crystal; space group; theory; remark; result
Ca₅Tl₄Sn; P4/mmm, #123; MACE-MPA-0 (machine-learned potential); -; "Hill-averaged shear modulus G_H 18.05 GPa; polycrystalline Young's modulus (Hill) 45.00 GPa; elastic stiffness c11 46.01 GPa; elastic stiffness c12 21.81 GPa; elastic stiffness c13 20.82 GPa; elastic stiffness c33 47.72 GPa"
VCo₂Pb; Fm3̄m, #225; PET-OMat-S (machine-learned potential); -; "Hill-averaged shear modulus G_H 32.54 GPa; polycrystalline Young's modulus (Hill) 90.75 GPa; Hill-averaged Poisson ratio 0.394; v_L (polycrystal) 4.154 km s⁻¹; S-wave velocity of the polycrystalline material 1.735 km s⁻¹; elastic-constant Debye temperature T_D 239.9 K"
C₈H₁₈N₂Se₄; C2/m, #12; SevenNet-0+D3(BJ) (machine-learned potential); doubtful: it relaxed to a cell whose proportions differ from the given one's by over 8%; "Hill-averaged shear modulus G_H 4.49 GPa; polycrystalline Young's modulus (Hill) 12.06 GPa; Hill-averaged Poisson ratio 0.342"
VAg₅; P2/m, #10; SevenNet-0 (machine-learned potential); -; "Hill-averaged shear modulus G_H 24.14 GPa; polycrystalline Young's modulus (Hill) 66.95 GPa; Hill-averaged Poisson ratio 0.386; v_L (polycrystal) 3.728 km s⁻¹; S-wave velocity of the polycrystalline material 1.604 km s⁻¹; elastic-constant Debye temperature T_D 208.2 K"